Simulation summary

formula & case & method & remark & initial-state chemical shift of the O 1s binding energy from its mean in the defect-free film [eV] & defect-induced initial-state shift in the O 1s binding energy of the same atom [eV] \\
\hline
a-InGaZnO (In:Ga:Zn = 2:3:1) & O atom (bonded to 1 In, 1 Ga and 2 Zn; 3.31 Å from the defect) at an O vacancy holding one H (charge +1; as H on metal; the missing O was bonded to 1 In, 2 Ga and 1 Zn; nearest metals Ga at 2.0 Å, Zn at 2.1 Å, In at 2.3 Å, Ga at 2.4 Å and Ga at 3.4 Å) & r2SCAN & not checked against measurements; a learned potential made the glass; includes a lasting rearrangement of the glass; without the cell's charged background, about 0.2 eV higher per unit of positive charge; with the core hole its sign may differ & 0.11 & 0.25 \\